compound & space group & case & method & mean initial-state estimate of the C 1s binding energy [eV] & range of the initial-state estimates of C 1s over the sites [eV] \\
\hline
2H-SiC & P63mc & element: C & r2SCAN, initial state alone & 281.80 & 0.00 \\